First-principles data

WSe2, sheet | PBE0@PBE | E_vac − E_CBM 2.82 eV
MoSe₄W, two-dimensional crystal, ε_yy = +3.6%, other strain components zero, y in-plane and ⊥ shortest lattice vector | HSE06 hybrid DFT | E_vac − E_CBM 3.80 eV
GaInSe₂, two-dimensional crystal, +2% in-plane biaxial strain | DFT (PBEsol) (remark: doubtful) | E_vac − E_CBM 4.64 eV
SnSSe, sheet, on the lattice of PtSSe | DFT (PBEsol) (remark: doubtful) | E_vac − E_CBM 5.23 eV
S₂Zr, two-dimensional crystal, +1.5% in-plane biaxial strain | HSE06@PBE | E_vac − E_CBM 5.45 eV
BiSbSe₃, two-dimensional crystal, +2.4% in-plane biaxial strain | WC | E_vac − E_CBM 5.37 eV
SeTeW, two-dimensional crystal, +2% in-plane biaxial strain | HSE06@PBE (remark: doubtful) | E_vac − E_CBM 3.22 eV
BiCl3, sheet | PBEsol+D3(BJ) | E_vac − E_CBM 4.25 eV
Mo₂S₄SeTeW, two-dimensional crystal, +3% in-plane biaxial strain | DFT (PBEsol) (remark: doubtful) | E_vac − E_CBM 4.07 eV
BN, sheet, +2.4% uniaxial strain along a shortest lattice vector | HSEsol | E_vac − E_CBM 0.93 eV
Se₂Sn, two-dimensional crystal, +1.5% in-plane biaxial strain | DFT (PBEsol) | E_vac − E_CBM 5.31 eV
BiCdClO₂, two-dimensional crystal | HSE06@PBE | E_vac − E_CBM 3.40 eV
O₃PbSe, two-dimensional crystal, +3% in-plane biaxial strain | r²SCAN+SOC | E_vac − E_CBM 2.48 eV
AsBi₂SbSe₃Te₃, two-dimensional crystal, +2% in-plane biaxial strain | DFT (PBE) (remark: doubtful) | E_vac − E_CBM 4.96 eV
CdO₄Pb₃, two-dimensional crystal | HSE06@PBE (remark: doubtful) | E_vac − E_CBM 2.40 eV
MoTe₂, two-dimensional crystal | MS2 | E_vac − E_CBM 3.78 eV